Formula; System; Functional; Remark; Result
As_2O≡Ga• centre near the interface of Al2O3 on cation-terminated In0.5Ga0.5As(001); 0.5 Å into the In0.5Ga0.5As from interface 2, the lower cation-terminated (001) face of In0.5Ga0.5As against Al2O3, total charge 0, reaction: Ga• + H2S → Ga-SH + H; LC-ωPBE; "one path at one site in one model; the dangling bond's spin starts on another atom; the released atom ends up bonded, not free; not checked against measurements"; "initial-state energy relative to the isolated neutral dangling bond and gas-phase H2S -0.15 eV; TS energy referenced to the separated reactants, neutral dangling bond and gas-phase H2S 0.83 eV; EFS relative to neutral DB + H2S(g) 0.72 eV"
Si dangling bond back-bonded to two O atoms and one Si atom near the SiO2/Si0.75Ge0.25(110) interface (Si0.75Ge0.25 strained to Si); 1.4 Å into the amorphous SiO2 from interface 1, total charge 0, reaction: Si• + H2S → Si-SH + H; DFT-r2SCAN; "one path at one site in one model; the bonds that change differ from those named; the released atom ends up bonded, not free; may include a change elsewhere in the stack; not checked against measurements"; "initial-state energy relative to the isolated neutral dangling bond and gas-phase H2S 0.58 eV; TS energy referenced to the separated reactants, neutral dangling bond and gas-phase H2S 0.78 eV; EFS relative to neutral DB + H2S(g) -0.75 eV"
dangling bond of N3≡Ga• type near the SiO2 interface with both polar faces of GaN; 0.7 Å into the GaN from interface 1, the Ga face, (0001), of GaN against SiO2, total charge 0, reaction: Ga• + H2S → Ga-SH + H; r2SCAN+rVV10; "one path at one site in one model; the released atom ends up bonded, not free; not checked against measurements"; "initial-state energy relative to the isolated neutral dangling bond and gas-phase H2S -0.28 eV; EFS relative to neutral DB + H2S(g) 0.38 eV"